Calculated properties

r²SCAN on HSE06 geometries predicts that a V_{N}-Ge_{Ga} pair in GaN (charge +1, spin 1/2, about C3v symmetry, nucleus: Ga with 4 N at 1.94 to 1.95 Å, 5.2 Å from the atom with the most spin) (remark: the isotropic part lacks core polarization; in a test radical the isotropic part was over 25% off the all-electron value) has a ⁶⁹Ga isotropic hyperfine coupling of -13.7 MHz and a ⁶⁹Ga anisotropic hyperfine parameter b (A∥ = a + 2b) of 0.23 MHz.